| Crystal | System | Functional | Remark | Result |
|---|---|---|---|---|
| interstitial H atom in the vicinity of the a-ZrO2/a-Al2O3 interface | within amorphous Al2O3, 0.3 Å off interface 2, attached to 1 O in charge state q = +1, to 2 Zr in charge state q = -1 | HSE06 | one site in one model; the H stays a proton, with its electrons on the stack's own atoms | net spin magnetic moment in charge state 0 1 Bohr magnetons; shortest bond length of the H atom, to O, charge state 0 0.965 Å; IAO-based partial atomic charge on H at total charge 0 0.37 e; peak single-atom spin from Hirshfeld population analysis, on Zr, in the 0 charge state 0.38 Bohr magnetons |
| one H atom on free-standing pristine monolayer 1H-MoS2 | where it lands | rev-vdW-DF2 on r²SCAN+rVV10 geometries | - | total magnetic moment 1 Bohr magnetons |
| Si vacancy near the interface of nitrided SiO2 on Si(110) | 8.4 Å from interface 1 into the Si, bonded to 4 Si atoms | HSE06 | one site in one model | net spin magnetic moment in charge state +2 0.00 Bohr magnetons; d(Si–Si), shortest across the vacancy in the +2 charge state 3.90 Å |
| SiO2/Si0.75Ge0.25(001) strained to Si | Si dangling bond (backed by two Si and one Ge, a centre of the Pb family) with added SH near the interface, 0.9 angstroms inside the Si0.75Ge0.25 from interface 1 | HSE06 | one site in one model; its depth differs with its charge | net spin magnetic moment in charge state 0 0.00 Bohr magnetons |
| oxygen vacancy with an added nitrogen atom near the interface of monoclinic HfO2(001) deposited on amorphous SiO2 | z = 5.9 Å into m-HfO2, with z = 0 at interface 1 | HSE06 | one site in one model | net spin magnetic moment in charge state +4 1 Bohr magnetons; shortest bond length of the N atom, to O, charge state +4 1.333 Å; IAO-based partial atomic charge on N at total charge +4 0.08 e; peak single-atom spin from Hirshfeld population analysis, on N, in the +4 charge state 0.47 Bohr magnetons |
| oxygen vacancy near the a-ZrO2/a-SiO2 interface | 1.3 Å deep in the a-ZrO2 layer measured from interface 2, bonded to 3 Zr | HSE06 | one site in one model | net spin magnetic moment in charge state 0 0.00 Bohr magnetons; d(Zr–Zr), shortest across the vacancy in the 0 charge state 3.11 Å |
| a Ga vacancy with added H near the interface of Si3N4 on the polar faces of Al0.25Ga0.75N | 3.2 Å into the Al0.25Ga0.75N from interface 1, the metal face, (0001), of Al0.25Ga0.75N against Si3N4 | HSE06 | one site in one model | net spin magnetic moment in charge state 0 2 Bohr magnetons; shortest bond length of the H atom, to N, charge state 0 1.024 Å; IAO-based partial atomic charge on H at total charge 0 0.31 e; peak single-atom spin from Hirshfeld population analysis, on N, in the 0 charge state 0.76 Bohr magnetons |
| oxygen vacancy with incorporated sulfur near the interface between amorphous HfO2 and the amorphous In3GaZn2O8 beneath it | 0.1 Å into the a-HfO2 from interface 1 | HSE06 | one site in one model | net spin magnetic moment in charge state +6 0.00 Bohr magnetons; shortest bond length of the S atom, to O, charge state +6 1.496 Å; IAO-based partial atomic charge on S at total charge +6 1.78 e |